Simulation summary

| formula | method | Ni-O distance (new bond in the first product) [Å] | Ni-O Mayer bond order (new bond in the first product) | Hirshfeld charge on the Ni in the first product [e] | H-Cl distance (new bond in the second product) [Å] | H-Cl Mayer bond order (new bond in the second product) |
|---|---|---|---|---|---|---|
| gas-phase conversion of Ni(OH)Cl to Ni(OH)2 via protonolysis by H2O with release of HCl | ωB97X-D3(BJ) | 1.73 | 1.05 | 0.48 | 1.28 | 0.99 |